Calculated properties

| formula | system | method | remark | C_Q (e²qQ/h) of ⁷¹Ga [MHz] |
|---|---|---|---|---|
| amorphous InGaZnO$_4$ (a-InGaZnO$_4$) | Ga atom (bonded to 4 O; 2.40 Å from the defect) at interstitial H (charge -1; as a hydroxyl; nearest metals Ga at 2.4 Å, Ga at 2.5 Å, Zn at 2.8 Å, Ga at 2.9 Å and Ga at 3.1 Å) | LAK on r²SCAN geometries | such values missed their lab check; a learned potential made the glass; metals trap two of the electrons, and in HSE06 such forms are almost never as stable as charge +1 | 19.5 |